Calculated properties

According to a photodiode's simulation (drift-diffusion, with HSE06's gap and AMSET on r2SCAN's bands), Ga₃AlN₄ (Pm) has a QE at 670 nm of 0.00 %.